First-principles data

crystal  symmetry  theory  result
CrCoLa<sub>2</sub>O<sub>6</sub>  R-3, #148  r2SCAN+U  effective density of states in the valence band at 300 K 3.2e+20 cm⁻³; E(VB) − E(VB−1) in the spin channel of the valence-band maximum 0.03 eV; depth of the opposite-spin valence-band top below the VBM 0.92 eV
WRu<sub>2</sub>Ba<sub>4</sub>O<sub>12</sub>  R3m, #160  r²SCAN  effective density of states in the valence band at 300 K 2.2e+20 cm⁻³; E(VB) − E(VB−1) in the spin channel of the valence-band maximum 0.15 eV; depth of the opposite-spin valence-band top below the VBM 0.47 eV
WLiNaF<sub>6</sub>  C2/c, #15  r2SCAN+U  effective density of states in the valence band at 300 K 8.9e+20 cm⁻³; E(VB) − E(VB−1) in the spin channel of the valence-band maximum 0.00 eV
PbPu(HF2)2F4  C2/m  r²SCAN  effective density of states in the valence band at 300 K 3.9e+20 cm⁻³; E(VB) − E(VB−1) in the spin channel of the valence-band maximum 0.33 eV; depth of the opposite-spin valence-band top below the VBM 0.85 eV
Fe<sub>2</sub>Tl<sub>2</sub>Br<sub>7</sub>  Cm, #8  r2SCAN+U+rVV10  effective density of states in the valence band at 300 K 2.5e+20 cm⁻³; E(VB) − E(VB−1) in the spin channel of the valence-band maximum 0.03 eV; depth of the opposite-spin valence-band top below the VBM 0.03 eV
SrUO2(TeO3)2  C2/m  r2SCAN+rVV10  effective density of states in the valence band at 300 K 1.5e+20 cm⁻³; VB1–VB2 splitting 0.32 eV
Sn<sub>2</sub>CrKBr<sub>8</sub>  P-1, #2  r2SCAN+U+rVV10  effective density of states in the valence band at 300 K 1.7e+20 cm⁻³; E(VB) − E(VB−1) in the spin channel of the valence-band maximum 0.18 eV; depth of the opposite-spin valence-band top below the VBM 0.00 eV
VCa<sub>2</sub>O<sub>4</sub>  Pbam, #55  r2SCAN+U  effective density of states in the valence band at 300 K 4.6e+20 cm⁻³; E(VB) − E(VB−1) in the spin channel of the valence-band maximum 0.00 eV; depth of the opposite-spin valence-band top below the VBM 1.15 eV
PdBaNaF<sub>6</sub>  C2, #5  r²SCAN  effective density of states in the valence band at 300 K 1.1e+21 cm⁻³; E(VB) − E(VB−1) in the spin channel of the valence-band maximum 1.20 eV; depth of the opposite-spin valence-band top below the VBM 1.08 eV
BiCmTe3  R3m  r2SCAN+rVV10  effective density of states in the valence band at 300 K 4.5e+19 cm⁻³; E(VB) − E(VB−1) in the spin channel of the valence-band maximum 0.00 eV; depth of the opposite-spin valence-band top below the VBM 0.17 eV
Ca2Gd2NiMnO8  Cm  r2SCAN+U  effective density of states in the valence band at 300 K 4.1e+19 cm⁻³; E(VB) − E(VB−1) in the spin channel of the valence-band maximum 0.04 eV; depth of the opposite-spin valence-band top below the VBM 0.64 eV
MoNaCsBr<sub>6</sub>  P312, #149  r2SCAN+U+rVV10  effective density of states in the valence band at 300 K 2.4e+20 cm⁻³; E(VB) − E(VB−1) in the spin channel of the valence-band maximum 0.13 eV; depth of the opposite-spin valence-band top below the VBM 0.28 eV
PuNp<sub>3</sub>Na<sub>4</sub>S<sub>8</sub>  R-3m, #166  r²SCAN  effective density of states in the valence band at 300 K 7.1e+19 cm⁻³; E(VB) − E(VB−1) in the spin channel of the valence-band maximum 0.00 eV; depth of the opposite-spin valence-band top below the VBM 2.26 eV
Na2Cu(CO3)(SO4)  P21/m  r²SCAN  effective density of states in the valence band at 300 K 4.8e+20 cm⁻³; E(VB) − E(VB−1) in the spin channel of the valence-band maximum 0.00 eV; depth of the opposite-spin valence-band top below the VBM 0.20 eV
Ti<sub>4</sub>Y<sub>3</sub>CaO<sub>12</sub>  P1, #1  r2SCAN+U  effective density of states in the valence band at 300 K 5.2e+20 cm⁻³; E(VB) − E(VB−1) in the spin channel of the valence-band maximum 0.02 eV; depth of the opposite-spin valence-band top below the VBM 0.11 eV
FeRbTeO<sub>6</sub>  P312, #149  r2SCAN+U  effective density of states in the valence band at 300 K 1.5e+21 cm⁻³; E(VB) − E(VB−1) in the spin channel of the valence-band maximum 0.03 eV; depth of the opposite-spin valence-band top below the VBM 0.07 eV
Tl2UV2S6  C2/m  r²SCAN  effective density of states in the valence band at 300 K 4.5e+19 cm⁻³; E(VB) − E(VB−1) in the spin channel of the valence-band maximum 0.36 eV; depth of the opposite-spin valence-band top below the VBM 0.99 eV
Magnéli phase V<sub>8</sub>O<sub>15</sub>  -  HSE  effective density of states in the valence band at 300 K 9.9e+19 cm⁻³
CrKF<sub>6</sub>  R-3, #148  r2SCAN+U  effective density of states in the valence band at 300 K 9e+20 cm⁻³; E(VB) − E(VB−1) in the spin channel of the valence-band maximum 1.28 eV; depth of the opposite-spin valence-band top below the VBM 1.36 eV
Pu<sub>3</sub>NpK<sub>3</sub>Te<sub>8</sub>  R-3m, #166  r2SCAN+rVV10  effective density of states in the valence band at 300 K 2e+20 cm⁻³; E(VB) − E(VB−1) in the spin channel of the valence-band maximum 0.00 eV; depth of the opposite-spin valence-band top below the VBM 0.59 eV
Ta<sub>2</sub>MgEu<sub>3</sub>O<sub>9</sub>  P-3m1, #164  r²SCAN  effective density of states in the valence band at 300 K 2.8e+21 cm⁻³; E(VB) − E(VB−1) in the spin channel of the valence-band maximum 0.00 eV
NpSrNa<sub>2</sub>Cl<sub>8</sub>  P2/m, #10  r2SCAN+rVV10  effective density of states in the valence band at 300 K 9.2e+20 cm⁻³; E(VB) − E(VB−1) in the spin channel of the valence-band maximum 0.00 eV; depth of the opposite-spin valence-band top below the VBM 0.02 eV
KBa4Cl10  C2/m  r2SCAN+rVV10  effective density of states in the valence band at 300 K 3.1e+20 cm⁻³; E(VB) − E(VB−1) in the spin channel of the valence-band maximum 0.34 eV; depth of the opposite-spin valence-band top below the VBM 0.29 eV
elpasolite FeKCs<sub>2</sub>F<sub>6</sub>  -  r2SCAN+U  effective density of states in the valence band at 300 K 1.6e+21 cm⁻³; E(VB) − E(VB−1) in the spin channel of the valence-band maximum 0.00 eV; depth of the opposite-spin valence-band top below the VBM 0.91 eV
CrRbSe<sub>2</sub>  R3m, #160  r²SCAN  effective density of states in the valence band at 300 K 2.4e+20 cm⁻³; E(VB) − E(VB−1) in the spin channel of the valence-band maximum 0.00 eV; depth of the opposite-spin valence-band top below the VBM 0.12 eV
CeOF (cerium oxyfluoride)  R-3m, #166  r2SCAN+U  effective density of states in the valence band at 300 K 7.6e+20 cm⁻³; E(VB) − E(VB−1) in the spin channel of the valence-band maximum 0.11 eV; depth of the opposite-spin valence-band top below the VBM 2.99 eV
MnY3O7  No. 20  r2SCAN+U  effective density of states in the valence band at 300 K 1.5e+20 cm⁻³; E(VB) − E(VB−1) in the spin channel of the valence-band maximum 0.00 eV; depth of the opposite-spin valence-band top below the VBM 0.05 eV
PaLiCl<sub>6</sub>  C2/m, #12  r2SCAN+rVV10  effective density of states in the valence band at 300 K 2.7e+20 cm⁻³; VB1–VB2 splitting 0.07 eV
U<sub>3</sub>ScBa<sub>4</sub>O<sub>12</sub>  C2/m, #12  r2SCAN+U  effective density of states in the valence band at 300 K 3.2e+20 cm⁻³; E(VB) − E(VB−1) in the spin channel of the valence-band maximum 0.04 eV; depth of the opposite-spin valence-band top below the VBM 2.78 eV
TcCsF<sub>6</sub>  R-3m, #166  r²SCAN  effective density of states in the valence band at 300 K 8.3e+20 cm⁻³; E(VB) − E(VB−1) in the spin channel of the valence-band maximum 0.00 eV; depth of the opposite-spin valence-band top below the VBM 2.65 eV
V<sub>2</sub>MnO<sub>4</sub>  I4<sub>1</sub>/a, #88  r2SCAN+U  effective density of states in the valence band at 300 K 2.5e+21 cm⁻³; E(VB) − E(VB−1) in the spin channel of the valence-band maximum 0.00 eV; depth of the opposite-spin valence-band top below the VBM 0.77 eV
Li3Ce2USe6  C2/m  r²SCAN  effective density of states in the valence band at 300 K 6.7e+20 cm⁻³; E(VB) − E(VB−1) in the spin channel of the valence-band maximum 0.00 eV; depth of the opposite-spin valence-band top below the VBM 1.78 eV